Simulation summary

At the DFT-r2SCAN level, the neutral V$_{\mathrm{Ru}}$ defect (site 1 of 5) in Ru$_{5}$Pt$_{3}$ (Pmm2, no. 25) (32-atom host supercell) shows a near-Fermi-level density of states (DOS, window half-width ≈ 0.4 eV) of 1.146 states/eV per atom. According to r²SCAN+SOC, a (100) film of ThCu$_{2}$Ge$_{2}$ (around 8 Å in thickness, indices relative to the ordered structure's axes) has a calculated band-gap energy of 0.00 eV. According to MACE-MPA-0+D3(BJ) (machine-learned potential), Zn$_{3}$Tl$_{3}$Al$_{2}$GaO$_{12}$ (Cm, no. 8) has a mean atomic volume of 12.2 Å3/atom. According to DFT-r2SCAN, the neutral V$_{\mathrm{W}}$ defect (site 1 of 7) in TaW$_{7}$N$_{8}$ (Pm, no. 6) (32-atom supercell, elemental reference states) has a formation energy of -2.68 eV. At the DFT-PBEsol level, the cubic SrF$_{2}$(110) surface (14.3-Å-thick slab) shows a conduction band minimum below the vacuum level of 0.86 eV. According to DFT-PBEsol, a neutral Al vacancy (site 4 of 5) in WMoAl10 (P312) (36-atom cell) has a near-Fermi-level density of states (DOS, window half-width ≈ 0.4 eV) of 0.280 states/eV per atom. According to DFT-PBE, W substituting for Ta in Ti2TaAl5 (P4/mmm) (1 in 4) has a near-Fermi-level density of states (DOS, window half-width ≈ 0.4 eV) of 0.505 states/eV per atom. According to PBE+D3(BJ), InSbSeTe2 (R3m) has a unit-cell parameter a of 4.175 angstrom, a length of lattice vector c of 28.53 angstrom, a theoretical density of 6.602 g/cm3, a mean nearest-neighbor separation of 2.893 angstrom and a mean spacing of neighbouring layers of 9.509 angstrom. According to optB86b-vdW, the Ti$_{2}$HfCN$_{2}$(010) surface (Imm2, no. 44) (8.7-Å-thick slab) (remark: doubtful: it includes the strain energy of another functional's geometry) has a surface formation energy of 1.78 J/m2. At the MEAM (force field) level, MnFe$_{2}$ (P$\bar{3}$m1, no. 164) (remark: without LO-TO splitting) shows a highest phonon wavenumber at q = 0 (without LO–TO splitting) of 256 cm-1. According to DFT-PBEsol, AuNiPdSn (P3m1, no. 156) has a mean atomic volume of 17.8 Å3/atom. According to PET-MAD-S 1.6 (machine-learned potential), the HfMoAs$_{4}$(010) surface (Cm, no. 8) (5.0-Å-thick slab) has a surface formation energy of 1.58 J/m2. At the DFT-PBEsol level, the Ti$_{2}$MnCo(110) surface (P4/mmm, no. 123) (6.2-Å-thick slab) (remark: doubtful) shows a near-Fermi-level density of states (DOS, window half-width ≈ 0.2 eV) of 1.327 states/eV per atom. At the DFT-r2SCAN level, ordered Ge$_{0.5}$Si$_{0.5}$O$_{2}$ (F222, no. 22) shows a conduction-band effective mass of 0.41 mₑ. According to DFT-PBEsol, GaHg (P2$_{1}$3, no. 198) has a near-Fermi-level density of states (DOS, window half-width ≈ 0.2 eV) of 0.443 states/eV per atom. At the AM05 level, the Al$_{2}$AsBi(11$\bar{2}$0) surface (P3m1, no. 156) (12.8-Å-thick slab) shows an E$_{vac}$ − E$_{VBM}$ of 4.21 eV.